- cubic NiAl in Pm-3m, #221, Ge substituting for Al (Ge_Al): DFT-r2SCAN (remark: not checked against measurements) formation energy relative to that of Ge's most stable site (extreme Ni-rich limit, where a native defect costs no energy) 0.00 eV, formation energy relative to that of Ge's most stable site (extreme Al-rich limit, where a native defect costs no energy) 0.00 eV, formation energy relative to that of Ge's most stable site (chemical potentials midway between their two extremes) 0.00 eV